Computed values

crystal; symmetry; case; method; remark; result
Al4P2AsSb; P3m1; (11-20) surface, 4.0 Å film; PBEsol+D3(BJ); doubtful: it includes the strain energy of another functional's geometry; surface energy γ 0.83 J/m²
Ir₂AuZn₃; No. 123; point defect In_{Zn} (next to 4 Au, 4 Ir and 6 Zn), 1/12 substitution; r2SCAN+SOC; doubtful: it includes the strain energy of another functional's geometry; substitution energy E_sub 0.41 eV
(0 0 1) AgZn₄ surface; No. 139; 9.6 Å thick; vdW-DF; -; vacuum work function 3.14 eV
TaWS3Se; Cm; -; vdW-DF3-opt1; -; compression modulus 56 GPa